Formula	Space group	Method	Result
Sr2YNi2GaO7	Ima2	r2SCAN+U	hole effective mass along the c axis 0.57 m_e; m<sub>h</sub>* along b 1.1 m_e
Ba1 F8 Pb1 Sr2	I4/mmm	r2SCAN	ab-plane hole mass 2.8 m_e
Na(CH4ON2)Cl·H2O	C2	r2SCAN+rVV10	m<sub>h</sub>* along b 2.6 m_e; hole effective mass along the c axis 5.5 m_e
C<sub>20</sub>H<sub>20</sub>N<sub>4</sub>O<sub>18</sub>Tb<sub>2</sub>	P-1	r2SCAN+rVV10	m<sub>h</sub>* (9° from c) 8.5 m_e; effective hole mass along a direction tilted 12° from the normal to the b–c plane 27 m_e
CuC4N10H10Br2	P-1	r2SCAN+rVV10	effective mass of holes at an angle of 2° to [1−10] 3.9 m_e; m<sub>h</sub>* (3° from c) 26 m_e
Ag1 F6 Ge1 Rb1	P312	r2SCAN	ab-plane hole mass 32 m_e
Cs2 F12 Ni3 Pd1	R-3m	r2SCAN+U	ab-plane hole mass 2.0 m_e
Nb3 O5	Cc	r2SCAN	m<sub>h</sub>* (2° from c) 3.2 m_e; m<sub>h</sub>* along b 3.6 m_e; effective hole mass along a direction tilted 2° from the normal to the b–c plane 6.5 m_e
C6 Cl2 N4 S2	P2<sub>1</sub>/c	r2SCAN+rVV10	m<sub>h</sub>* (14° from c) 5.7 m_e; m<sub>h</sub>* along b 6.1 m_e; effective hole mass along a direction tilted 14° from the normal to the b–c plane 15 m_e
I1 La1 Ni1	P-3m1	r2SCAN+rVV10	ab-plane hole mass 1.0 m_e; hole effective mass along the c axis 7.8 m_e
Gd2YTaO7	Cmcm	r2SCAN	m<sub>h</sub>* (∥ a) 1.1 m_e; m<sub>h</sub>* along b 2.9 m_e; hole effective mass along the c axis 3.5 m_e
Rb3Mn2SnCl9	P-3m1	r2SCAN+U+rVV10	ab-plane hole mass 0.96 m_e; hole effective mass along the c axis 7.0 m_e
ordered VI<sub>0.5</sub>Cl<sub>2.5</sub>	P1	r2SCAN+U+rVV10	effective mass of holes at 2° to the a-axis 6.7 m_e; m<sub>h</sub>* (13° from c) 14 m_e; hole effective mass m<sub>h</sub>* at 13° from the b* axis 19 m_e
Mg1 S6 Sn2 Tl2	C2/m	r2SCAN+rVV10	hole effective mass at 11° from the c* axis 0.19 m_e; m<sub>h</sub>* along b 1.6 m_e; effective mass of holes at 11° to the a-axis 2.2 m_e
SrZnCr2O8	R-3	r2SCAN	ab-plane hole mass 2.9 m_e; hole effective mass along the c axis 32 m_e
F1 Hg1 N1	P2<sub>1</sub>/c	r2SCAN+rVV10	m<sub>h</sub>* along b 0.46 m_e; m<sub>h</sub>* (14° from c) 3.5 m_e; effective hole mass along a direction tilted 14° from the normal to the b–c plane 9.8 m_e